Calculated properties

Compound; Space group; Theory; Remark; Transverse speed of sound in a polycrystal [km/s]; Elastic Debye temperature [K]; experiment
MgCdSe2O8; C2/m, no. 12; MACE-MPA-0 (machine-learned potential); -; 2.661; 365.4; -
YHfNi4; F-43m, no. 216; SevenNet-0 (machine-learned potential); -; 1.968; 271.7; -
Sc4AlGaN6; C2/m, no. 12; PET-OMat-S (machine-learned potential); -; 5.281; 788.0; -
YSc2In2N5; C2/m, no. 12; DFT (PBEsol); -; 4.116; 588.9; -
Cd6SeSTe4; P3, no. 143; Stillinger-Weber (force field); -; 2.029; 213.8; -
AlInP6O18; P1, no. 1; MACE-MPA-0 (machine-learned potential); -; 3.866; 538.8; -
ordered Si0.375Ge0.625; P-43m, no. 215; DFT (PBE); -; 3.583; 417.1; -
ScAlIn2O6; R3; SevenNet-l3i5+D3(BJ) (machine-learned potential); -; 3.588; 530.4; -
Ga4SbP3; P-43m; DFT (PBE); -; 3.111; 361.0; -
InAl2P2As; Imm2, no. 44; DFT (PBEsol); -; 3.220; 377.2; -
CaGaSi3; Fmm2, no. 42; MACE-MPA-0 (machine-learned potential); doubtful: it relaxed to a cell whose proportions differ from the given one's by over 8%; 1.911; 239.9; -
Zn4Hf3ZrO12; R3, no. 146; SevenNet-l3i5 (machine-learned potential); -; 3.024; 439.5; -
Eu4SeS3; Pm-3m; MACE-MPA-0 (machine-learned potential); -; 2.351; 261.1; -
Cu5Au4Zn3; P321, no. 150; PET-OMAD-S (machine-learned potential); -; 1.559; 218.1; -
InGa2Al2AsP4; Cm, no. 8; GFN1-xTB (tight binding); -; 3.052; 358.2; -
TaMo2N3; R32; MACE-MPA-0 (machine-learned potential); -; 3.850; 590.5; -
In3GaAsP3; Pm, no. 6; MACE-MPA-0+D3(BJ) (machine-learned potential); -; 2.432; 276.8; -
ScInAl2O6; R3; SevenNet-0 (machine-learned potential); -; 4.165; 634.9; -
In5P2As3; Imm2; PET-OMat-S (machine-learned potential); -; 2.369; 257.5; -
La4TeS3O4; Cm, no. 8; MACE-MPA-0 (machine-learned potential); -; 2.423; 295.2; -
Ga3AsP2O12; C2, no. 5; DFT (PBEsol); -; 2.551; 355.2; -
Ta3Nb; Fm-3m; PET-OMAD-S (machine-learned potential); -; 1.239; 161.2; Nb0.25Ta0.75 (alloy, Im-3m): Debye temperature 260 K
Y2TaNbO8; C2, no. 5; MACE-MPA-0+D3(BJ) (machine-learned potential); -; 3.263; 467.7; -
ordered In0.8Ga0.2As; Imm2, no. 44; MACE-MPA-0+D3(BJ) (machine-learned potential); -; 2.009; 222.2; -
Hf2ZrSn3N8; C2/m, no. 12; PET-OMat-S (machine-learned potential); -; 3.446; 478.2; -
BPS3O; P1, no. 1; MACE-MPA-0 (machine-learned potential); -; 3.445; 436.3; -
MgCd4HgSeS5; Cm, no. 8; SevenNet-0 (machine-learned potential); -; 1.708; 192.3; -
AgAuHgSiTe4; I-4, no. 82; PET-OMAD-S (machine-learned potential); -; 1.413; 151.6; -
Hf2TiZr3N4; Cm, no. 8; PET-OMat-S (machine-learned potential); -; 2.813; 390.0; -
RbKTc2O8; I-4, no. 82; SevenNet-l3i5 (machine-learned potential); -; 1.611; 199.2; -
Cs2H2SeSO8; Pc, no. 7; SevenNet-0 (machine-learned potential); -; 1.285; 162.1; -
HfZr3Pt4Ge4; P-43m; PET-OMat-S (machine-learned potential); -; 2.308; 284.4; -